DFT results

(001)-oriented cubic CsO$_{4}$Cl surface, 8.1 Å thick layer; revTPSS; ionization energy: 7.1 eV